Computed values

When Al1 Cu2 Ga1 Se4 (1 0 2) [I-4] is calculated with r2SCAN meta-GGA, the surface formation energy is 0.5 J m-2.

We ran r2SCAN meta-GGA on Cd1 Se1 Te1 Zn1 (11-20) [R3m] and found that its surface formation energy is 0.3 J m-2.

We ran r2SCAN meta-GGA on the (21-31) surface of TbPt2Cu3 [P6/mmm] and found that its surface formation energy is 1.7 J m-2.

When N2 Ti4 Zn1 (1 3 0) [Cmcm] is calculated with r2SCAN meta-GGA, the surface formation energy is 1.9 J m-2.

When B1 Mo1 W1 (1 1 1) [Fmmm] is calculated with DFT (PBEsol), the surface formation energy is 3.5 J m-2.

We ran r2SCAN+U on Cr1 O6 Tb1 Te1 (11-24) [P-31c] and found that its surface formation energy is 1.4 J m-2.

We ran r2SCAN+rVV10 on Rb2 Te3 (1 0 1) [Pnma] and found that its surface formation energy is 0.2 J m-2.

When the (150) surface of La2Pt4Al3 [Cmce] is calculated with r2SCAN meta-GGA, the surface formation energy is 1.2 J m-2.

We ran r2SCAN meta-GGA on Fe3 Ga1 Si2 (20-21) [P6/mmm] and found that its surface formation energy is 1.9 J m-2.

We ran r2SCAN meta-GGA on Ca3 In4 Mg4 (1 1 0) [Immm] and found that its surface formation energy is 0.8 J m-2.

When In3 Lu5 (11-22) [P63/mcm] is calculated with r2SCAN meta-GGA, the surface formation energy is 1.1 J m-2.

We ran r2SCAN meta-GGA on Hg1 S1 Te1 Zn1 (01-12) [R3m] and found that its surface formation energy is 0.1 J m-2.

We ran r2SCAN meta-GGA on the (20-1) surface of Al9Si2O16(BO3) [Cm] (remark: may be polar) and found that its surface formation energy is 1.7 J m-2.

When the (010) surface of Ho5SiSe5 [C2/m] is calculated with r2SCAN meta-GGA, the surface formation energy is 0.6 J m-2.

When Ag2 Mg1 S3 Si1 Te1 (0 1 0) [Cm] is calculated with r2SCAN meta-GGA, the surface formation energy is 0.5 J m-2.

When Hg1 Pm4 S2 (0 2 3) [Cmcm] is calculated with r2SCAN+rVV10, the surface formation energy is 1.1 J m-2.

When Ga3 Nb5 (3 2 1) [I4/mcm] is calculated with r2SCAN meta-GGA, the surface formation energy is 2.3 J m-2.

We ran r2SCAN meta-GGA on Hf1 Sb1 Zr1 (0 0 1) [P4/nmm] and found that its surface formation energy is 1.6 J m-2.

When the (210) surface of V8Ni [I4/mmm] (no spin) is calculated with r2SCAN meta-GGA, the surface formation energy is 2.8 J m-2.

We ran r2SCAN meta-GGA on the (20-1) surface of Pt3Si [C2/m] and found that its surface formation energy is 1.6 J m-2.

We ran r2SCAN meta-GGA on the (31-1) surface of Cd2Sn2SbP3 [C2] (remark: may be polar) and found that its surface formation energy is 0.6 J m-2.

We ran r2SCAN meta-GGA on Y2Hf2O7 pyrochlore (1 1 1) (remark: may be polar) and found that its surface formation energy is 1.6 J m-2.

We ran r2SCAN meta-GGA on La2Hf2O7 pyrochlore (1 1 1) (remark: may be polar) and found that its surface formation energy is 1.6 J m-2.

We ran r2SCAN+rVV10 on Cu2 Ge1 S2 Te2 Zn1 (1 1 -2) [P1] (remark: may be polar) and found that its surface formation energy is 0.6 J m-2.

We ran r2SCAN meta-GGA on Lu3 O7 Ta1 (1 1 0) [C2221] and found that its surface formation energy is 1.2 J m-2.

We ran r2SCAN+rVV10 on Bi3 S6 Sm1 (1 0 0) [P21/m] and found that its surface formation energy is 0.4 J m-2.

When As2 In2 Sr1 (20-21) [P63/mmc] is calculated with r2SCAN+rVV10, the surface formation energy is 0.8 J m-2.

We ran r2SCAN meta-GGA on the (010) surface of LiSrIn4 [Cmcm] and found that its surface formation energy is 0.5 J m-2.

When Li3 Ni7 P4 (1 0 -1) [C2/m] (ISPIN = 1) is calculated with r2SCAN meta-GGA, the surface formation energy is 1.3 J m-2.

When the (110) surface of chalcopyrite ZnGeSb2 [I-42d] is calculated with DFT (PBEsol), the surface formation energy is 0.6 J m-2.

When the (114) surface of D023 MnPd3 [I4/mmm] is calculated with r2SCAN meta-GGA, the surface formation energy is 1.5 J m-2.

We ran r2SCAN meta-GGA on the (20-21) surface of D019 Co3Pt [P63/mmc] and found that its surface formation energy is 2.3 J m-2.